crystal  space group  case  functional  remark  electron effective mass [electron masses]  expt.
PbSrZr2O6  P4/mmm  -  GGA-PBEsol  doubtful  0.83  -
rhombohedral CuCsF2  R-3m, No. 166  -  LDA  -  0.48  -
cubic SnHfCa2O6  Fm-3m, No. 225  P = 4.5 GPa  r²SCAN  -  0.38  -
Al4PAs2Sb  Pmm2  -  GGA-PBEsol  -  0.27  -
Y3Sc2InN6  P3m1  -  GGA-PBE  -  0.32  -
trigonal GaScYN3  P3m1, No. 156  -  GGA-PBE  -  0.36  -
rhombohedral ordered Na0.5Li0.5NbO3  R3, No. 146  (0001) biaxial strain, ε = +3.6%  rev-vdW-DF2  doubtful: the k-points may have missed a band edge, or a crossing of bands  1.14  -
rhombohedral ordered Sn0.75Si0.25O2  R-3, No. 148  -  SCAN  -  0.21  -
trigonal Ga2InScO6  P-3m1, No. 164  -  revTPSS  -  0.29  -
HgBr  I4/mmm  +1.6% uniaxial strain along [100], other dimensions held  optB88-vdW  -  0.35  -
ZnSn2GeO4  Cm  -  LDA  -  0.44  -
tetragonal ordered In0.5Al0.5Sb  P-4m2, No. 115  uniaxial strain ε = +2.4% along [001]  GGA-PBEsol  -  0.04  -
monoclinic Ga4CaO7  C2/c, No. 15  (001) biaxial strain, ε = -1%  PBE+D3  -  0.36  -
cubic TiPbO3  -  -  GGA-PBE  doubtful  0.70  -
monoclinic ordered W0.5Mo0.5S0.25Se1.75  Cm, No. 8  (100) biaxial strain, ε = -0.75%  GFN1-xTB (tight binding)  doubtful  0.75  -
trigonal CaH12O6Br2  P321, No. 150  under uniaxial strain of +1% in the [0001] direction, other dimensions fixed  vdW-DF-cx  -  0.40  -
hexagonal ordered W0.5Mo0.5S2  P-6m2, No. 187  -  PBE+D3(BJ)  -  0.55  -
tetragonal ordered GeS0.4Se0.2Te0.4  I4mm, No. 107  -  MS2  -  0.21  -
rhombohedral ordered CuTa0.5Nb0.5O3  R3, No. 146  P = 6 GPa  GGA-PBEsol  -  0.55  -
rhombohedral GeSi5C5Sn  R3, No. 146  (0001) biaxial strain, ε = +1%  GGA-PBE  -  0.36  -
In2GaAlO6  R3  at 8 GPa  RPBE  -  0.25  -
orthorhombic SiO2  Ima2, No. 46  (001) biaxial strain, ε = -0.8%  WC  -  0.61  SiO2 (amorphous): electron mass = 0.5 m_e (film, tunnelling effective mass, thermally grown thin oxide, Fowler-Nordheim tunnelling)
ScPb2NbO6  Pmm2  -0.8% uniaxial strain along [010]  TPSS  doubtful  0.93  -
trigonal Ga5InP3As3  P3m1, No. 156  P = 4.5 GPa  LDA  -  0.05  -